DFT results

DFT-r2SCAN gives the Cl_Te defect in sphalerite-type cadmium(II) telluride (lowest formation energy configuration for each q) (remark: not checked against measurements) a one third of the trace of the isotropic elastic dipole tensor, Tr(P)/3, in the +1 charge state with the Fermi energy at the valence-band edge (positive if the defect expands the lattice) of -0.5 eV.
DFT-r2SCAN predicts that the Zn_Ta defect in rock-salt tantalum(IV) carbide (remark: not checked against measurements) has a triply degenerate eigenvalue of the elastic dipole tensor (> 0 for dilatation of the crystal) of -0.7 eV.